Calculated properties

CuGeSbTe (0001) (P3m1)
functional: r2SCAN+rVV10
surface energy: 0.46 J m⁻²